Compound, Case, Theory, Remark, Tensile surface stress along the 5.18 Å in-plane lattice vector (compression negative) [N/m], Surface stress perpendicular to the 5.18 Å cell edge (tensile positive) [N/m], Unsigned shear surface stress along the cell's 5.18 Å side [N/m]
free-standing (101) slab of monoclinic (P21/c) HfO2 with 7 cation layers, bare, r²SCAN+rVV10, not checked against measurements, 1.64, -0.18, 1.28
unsupported 8-cation-layer Hf0.5Zr0.5O2 (100) slab cleaved from the tetragonal P42/nmc phase, "indexed on a 3.6 × 3.6 × 5.2 Å cell, Hf and Zr in alternate planes, with 3 × (O replaced by 2 F) on each face per 37 Å² cell", r²SCAN+rVV10, not checked against measurements; it may have no barrier to the lower form; only metastable, -0.93, -0.72, 0.01
free-standing (100) slab of nonpolar orthorhombic (Pbcn) ZrO2 with 6 cation layers, "indexed on a 5.0 × 5.6 × 5.2 Å cell, bare", r²SCAN+rVV10, not checked against measurements; the Pbcn crystal isn't quite a minimum; it may have no barrier to the lower form; only metastable, 4.17, 10.48, 1.00